formula & system & method & remark & result \\
\hline
amorphous indium gallium oxide with an atomic In:Ga ratio of 1:1 & O atom (bonded to 1 In and 2 Ga; 2.90 Å from the defect) at an O vacancy with one H 3.7 Å away (charge -1; as H on metal; the missing O was bonded to 1 In and 2 Ga; the metals nearest to the vacant site are In at 1.5 Å, In at 2.0 Å, In at 2.4 Å, In at 3.3 Å and Ga at 3.3 Å) & LAK on r2SCAN geometries & such values missed their lab check; a learned potential made the glass; it may ionize in a larger cell; metals trap two of the electrons, and in HSE06 such forms are almost never as stable as charge +1 & C_Q(¹⁷O) 5.25 MHz \\
amorphous mixed oxide of indium, gallium and zinc in the atomic proportions 2:1:3 & O atom (bonded to 4 In at 2.08 to 2.40 Å), pristine, quenched model 6 & LAK on r2SCAN geometries & such values missed their lab check; a learned potential made the glass & C_Q(¹⁷O) -2.22 MHz \\
amorphous indium gallium oxide with an atomic In:Ga ratio of 2:1 & O atom (bonded to 3 In and 1 Ga at 1.91 to 2.30 Å), pristine, quenched model 6 & r2SCAN with semicore states & such values missed their lab check; a learned potential made the glass & C_Q(¹⁷O) -2.25 MHz \\
amorphous mixed oxide of indium, gallium and zinc in the atomic proportions 1:3:6 & O atom (bonded to 2 Ga and 1 Zn; 3.60 Å from the defect) at interstitial H (charge -1; as a hydroxyl; nearest metals Zn at 2.4 Å, In at 2.6 Å, Ga at 2.6 Å, Ga at 2.6 Å and Zn at 2.7 Å) & r2SCAN meta-GGA & such values missed their lab check; a learned potential made the glass; metals trap two of the electrons, and in HSE06 such forms are almost never as stable as charge +1 & C_Q(¹⁷O) 5.17 MHz; EFG asymmetry parameter η 0.45 \\
amorphous gallium zinc oxide with an atomic Ga:Zn ratio of 1:5 & O atom (bonded to 4 Zn at 1.91 to 1.99 Å), pristine, quenched model 5 & LAK on r2SCAN geometries & such values missed their lab check; a learned potential made the glass & C_Q(¹⁷O) -2.53 MHz \\
amorphous mixed oxide of indium, gallium and zinc in the atomic proportions 3:2:1 & O atom (bonded to 2 In and 2 Ga; 2.87 Å from the defect) at an O vacancy holding one H (charge -1; as H on metal; the missing O was bonded to 1 In, 1 Ga and 2 Zn; nearest metals Ga at 1.8 Å, Zn at 1.8 Å, In at 2.4 Å, Zn at 2.4 Å and Ga at 2.6 Å) & LAK on r2SCAN geometries & such values missed their lab check; a learned potential made the glass; it may ionize in a larger cell; metals trap two of the electrons, and in HSE06 such forms are almost never as stable as charge +1 & C_Q(¹⁷O) -3.64 MHz \\
amorphous indium zinc oxide with an atomic In:Zn ratio of 1:5 & O atom (bonded to 1 In and 3 Zn; 3.04 Å from the defect) at interstitial H (charge -1; as a hydroxyl; nearest metals Zn at 2.4 Å, Zn at 2.4 Å, Zn at 2.5 Å, Zn at 2.6 Å and Zn at 2.6 Å) & HSE06 on r2SCAN geometries & such values missed their lab check; a learned potential made the glass; it may ionize in a larger cell; metals trap two of the electrons, and in HSE06 such forms are almost never as stable as charge +1; includes a lasting rearrangement of the glass & C_Q(¹⁷O) 2.38 MHz \\
amorphous mixed oxide of indium, gallium and zinc in the atomic proportions 1:4:1 & O atom (bonded to 3 Ga; 3.82 Å from the defect) (the higher in coupling of 2 such) at an O vacancy holding two H (charge 0; as two H on metals; the missing O was bonded to 2 Ga and 1 Zn; nearest metals Ga at 1.8 Å, Ga at 2.4 Å, Zn at 2.6 Å, Ga at 3.0 Å and Ga at 3.6 Å) & r2SCAN meta-GGA & such values missed their lab check; a learned potential made the glass; includes a lasting rearrangement of the glass & C_Q(¹⁷O) 5.70 MHz; EFG asymmetry parameter η 0.04 \\
amorphous gallium zinc oxide with an atomic Ga:Zn ratio of 2:1 & O atom (bonded to 2 Ga and 1 Zn; 2.80 Å from the defect) at an O vacancy holding two H (charge +2; as one H on metal and a hydroxyl; the missing O was bonded to 2 Ga and 1 Zn; nearest metals Ga at 1.8 Å, Ga at 1.9 Å, Zn at 3.2 Å, Ga at 3.4 Å and Ga at 3.5 Å) & LAK on r2SCAN geometries & such values missed their lab check; a learned potential made the glass & C_Q(¹⁷O) 3.69 MHz \\
amorphous indium gallium oxide with an atomic In:Ga ratio of 1:2 & O atom (bonded to 1 In and 2 Ga at 1.85 to 2.06 Å), pristine, quenched model 5 & LAK on r2SCAN geometries & such values missed their lab check; a learned potential made the glass & C_Q(¹⁷O) 6.38 MHz \\
amorphous indium gallium oxide with an atomic In:Ga ratio of 1:5 & O atom (neighbours Ga at 1.86 Å (which has 4 O), Ga at 1.90 Å (4 O), Ga at 1.92 Å (4 O); 3.82 Å from the defect) at an O vacancy (charge +2; the missing O was bonded to 1 In and 2 Ga; nearest metals In at 1.9 Å, Ga at 2.0 Å, Ga at 2.6 Å, Ga at 2.7 Å and In at 3.3 Å) & r2SCAN meta-GGA & such values missed their lab check; a learned potential made the glass; includes a lasting rearrangement of the glass & C_Q(¹⁷O) 5.04 MHz; EFG asymmetry parameter η 0.51 \\
amorphous Ga-Zn oxide (Ga:Zn = 1:1) & O atom (bonded to 2 Ga and 1 Zn; 2.88 Å from the defect) at an O vacancy holding one H (charge +1; as H on metal; the missing O was bonded to 2 Ga and 1 Zn; nearest metals Zn at 1.9 Å, Ga at 2.0 Å, Ga at 3.1 Å, Zn at 3.3 Å and Zn at 3.5 Å) & HSE06 on r2SCAN geometries & such values missed their lab check; a learned potential made the glass; the sign means little, as η is near 1 & C_Q(¹⁷O) -3.39 MHz \\